Calculated properties

CePuCl₆ (P-6)
functional: r²SCAN+U
m*_DOS (electrons): 8.9 mₑ
effective density of states for electrons at T = 300 K: 6.6e+20 cm^-3
separation between the lowest conduction band and the next one of the same spin: 0.08 eV
exchange splitting between the conduction band minima of the two spin channels: 1.63 eV
hole effective mass: 41 mₑ
m*_DOS,h: 13 mₑ

Cs3AlH6 (Fm-3m)
functional: DFT (r2SCAN)
m*_DOS (electrons): 0.99 mₑ
effective density of states for electrons at T = 300 K: 2.5e+19 cm^-3
spacing of the two lowest CBs: 1.18 eV
hole effective mass: 1.3 mₑ
m*_DOS,h: 9.6 mₑ
valence-band effective DOS at 300 K: 7.5e+20 cm^-3